First-principles data

When amorphous Nb35Ti35Ta30 oxide is calculated with r2SCAN+rVV10 (remark: a learned potential made the glass), the harmonic heat capacity (500 K) is 0.517 J/(g K) and the harmonic heat capacity (600 K) is 0.537 J/(g K).

When amorphous Ge25As14Te33Se28 is calculated with r2SCAN+rVV10 (remark: a learned potential made the glass), the harmonic heat capacity (100 K) is 0.195 J/(g K), the harmonic heat capacity (150 K) is 0.228 J/(g K), the harmonic heat capacity (200 K) is 0.244 J/(g K), the harmonic heat capacity (250 K) is 0.252 J/(g K), the harmonic heat capacity (300 K) is 0.257 J/(g K) and the harmonic heat capacity (400 K) is 0.262 J/(g K).

When 61Al₂O₃-39B₂O₃ glass (mol%) is calculated with r2SCAN+rVV10 (remark: a learned potential made the glass), the harmonic heat capacity (100 K) is 0.256 J/(g K), the harmonic heat capacity (150 K) is 0.428 J/(g K), the harmonic heat capacity (200 K) is 0.582 J/(g K), the harmonic heat capacity (250 K) is 0.712 J/(g K), the harmonic heat capacity (300 K) is 0.820 J/(g K) and the harmonic heat capacity (400 K) is 0.980 J/(g K).

We ran DFT-r2SCAN on amorphous Fe72B14Co14 (remark: a learned potential made the glass) and found that its harmonic heat capacity (500 K) is 0.475 J/(g K) and its harmonic heat capacity (600 K) is 0.482 J/(g K).

We ran r2SCAN+rVV10 on Ge₂₀Te₈₀ glass (remark: a learned potential made the glass) and found that its harmonic heat capacity (100 K) is 0.174 J/(g K), its harmonic heat capacity (150 K) is 0.193 J/(g K), its harmonic heat capacity (200 K) is 0.201 J/(g K), its harmonic heat capacity (250 K) is 0.206 J/(g K), its harmonic heat capacity (300 K) is 0.208 J/(g K) and its harmonic heat capacity (400 K) is 0.211 J/(g K).

When amorphous Ge5Te55Se40 is calculated with r2SCAN+rVV10 (remark: a learned potential made the glass), the harmonic heat capacity (100 K) is 0.189 J/(g K), the harmonic heat capacity (150 K) is 0.211 J/(g K), the harmonic heat capacity (200 K) is 0.221 J/(g K), the harmonic heat capacity (250 K) is 0.227 J/(g K), the harmonic heat capacity (300 K) is 0.230 J/(g K) and the harmonic heat capacity (400 K) is 0.233 J/(g K).

We ran r2SCAN+rVV10 on 46.2ZnO-18.3In₂O₃-35.5ZrO₂ glass (mol%) (remark: a learned potential made the glass) and found that its harmonic heat capacity (100 K) is 0.195 J/(g K), its harmonic heat capacity (150 K) is 0.284 J/(g K), its harmonic heat capacity (200 K) is 0.352 J/(g K), its harmonic heat capacity (250 K) is 0.400 J/(g K), its harmonic heat capacity (300 K) is 0.434 J/(g K) and its harmonic heat capacity (400 K) is 0.476 J/(g K).

We ran r2SCAN+rVV10 on B₅₄C₄₆ glass (1.868 g/cc) (remark: a learned potential made the glass) and found that its harmonic heat capacity (500 K) is 1.55 J/(g K) and its harmonic heat capacity (600 K) is 1.70 J/(g K).

When Ti₅₈Ca₂₄Si₁₂W₆ glass is calculated with DFT-r2SCAN (remark: a learned potential made the glass; the alloy has partly unmixed), the harmonic heat capacity (500 K) is 0.469 J/(g K) and the harmonic heat capacity (600 K) is 0.473 J/(g K).

When Si₃₁Se₆₄Te₅ glass is calculated with r2SCAN+rVV10 (remark: a learned potential made the glass), the harmonic heat capacity (500 K) is 0.364 J/(g K) and the harmonic heat capacity (600 K) is 0.368 J/(g K).

We ran DFT-r2SCAN on Zr₇₂Ni₂₂Mo₆ glass (remark: a learned potential made the glass) and found that its harmonic heat capacity (500 K) is 0.291 J/(g K) and its harmonic heat capacity (600 K) is 0.293 J/(g K).

When 44.2In₂O₃-45ZnO-10.9Al₂O₃ glass (mol%) is calculated with r2SCAN+rVV10 (remark: a learned potential made the glass), the harmonic heat capacity (100 K) is 0.186 J/(g K), the harmonic heat capacity (150 K) is 0.270 J/(g K), the harmonic heat capacity (200 K) is 0.335 J/(g K), the harmonic heat capacity (250 K) is 0.383 J/(g K), the harmonic heat capacity (300 K) is 0.417 J/(g K) and the harmonic heat capacity (400 K) is 0.460 J/(g K).

When Si₁₂Se₈₈ glass is calculated with r2SCAN+rVV10 (remark: a learned potential made the glass), the harmonic heat capacity (100 K) is 0.229 J/(g K), the harmonic heat capacity (150 K) is 0.272 J/(g K), the harmonic heat capacity (200 K) is 0.296 J/(g K), the harmonic heat capacity (250 K) is 0.310 J/(g K), the harmonic heat capacity (300 K) is 0.318 J/(g K) and the harmonic heat capacity (400 K) is 0.328 J/(g K).

We ran r2SCAN+rVV10 on amorphous Ga39Ta33Hf28 oxide (remark: a learned potential made the glass) and found that its harmonic heat capacity (500 K) is 0.388 J/(g K) and its harmonic heat capacity (600 K) is 0.402 J/(g K).

We ran DFT-r2SCAN on amorphous Ca68Zr20B7P5 (remark: a learned potential made the glass; the alloy has partly unmixed) and found that its harmonic heat capacity (100 K) is 0.369 J/(g K), its harmonic heat capacity (150 K) is 0.432 J/(g K), its harmonic heat capacity (200 K) is 0.462 J/(g K), its harmonic heat capacity (250 K) is 0.480 J/(g K), its harmonic heat capacity (300 K) is 0.490 J/(g K) and its harmonic heat capacity (400 K) is 0.503 J/(g K).

When amorphous Si68Mg32 oxynitride with 40% N is calculated with r2SCAN+rVV10 (remark: a learned potential made the glass), the harmonic heat capacity (500 K) is 0.997 J/(g K) and the harmonic heat capacity (600 K) is 1.06 J/(g K).